Compound, Space group, System, Functional, Result
GaAuSSe, #8, "(001) biaxial strain, ε∥ = +1%, ε⊥ = 0", r2SCAN+D3(BJ), avg. NN distance rNN 2.394 Å; smallest first-neighbour distance of gallium 2.339 Å; distance from Ga to its farthest first-shell neighbor 2.549 Å
GaV6Ge, #200, "(001) biaxial strain, ε∥ = +2%, ε⊥ = 0", GGA-PBEsol, avg. NN distance rNN 2.425 Å; smallest first-neighbour distance of gallium 2.675 Å; distance from Ga to its farthest first-shell neighbor 2.694 Å
MnFe2Pt, Pmm2, "+3% uniaxial strain along [010], other dimensions held", GGA-PBE, avg. NN distance rNN 2.566 Å; smallest first-neighbour distance of iron 2.502 Å; distance from Fe to its farthest first-shell neighbor 3.090 Å
CrPSe4, -, "two-dimensional structure, lattice fixed to that of CrPS4", GGA-PBE, avg. NN distance rNN 2.264 Å; separation of the outermost nuclei along the surface normal 4.235 Å; mean distance between the Se site and its first-shell neighbors 2.220 Å